PBEsol run on Y₂Mn₄Sn₃Si (space group Amm2, #38) (remark: not the ground state) finished: E_mix (ref. YMn₂Si₂ and YMn₂Sn₂, both I4/mmm) = 11.99 meV per atom, polycrystalline Poisson's ratio ν (Hill average) = 0.342, polycrystalline longitudinal sound velocity = 4.717 km s⁻¹, aggregate shear-wave velocity VS = 2.314 km s⁻¹, θD^el = 292.0 K